Crystal; Space group; System; Method; HSE06 electron effective mass along the lightest direction [mₑ]; m_e* (HSE06, heaviest direction) [mₑ]; Assured electron DOS mass m_de calculated with the HSE06 hybrid functional [mₑ]; n-type Fermi surface complexity factor N_v*K* from HSE06; Assured HSE06 conduction-band complexity factor; Smallest HSE06 direct gap between the first and second conduction bands near the band edge [eV]
tetragonal CdZn2BeTe4; P-4m2; carriers: both; hybrid DFT (HSE06); 0.15; 0.17; 0.14; 0.9; 0.9; 0.23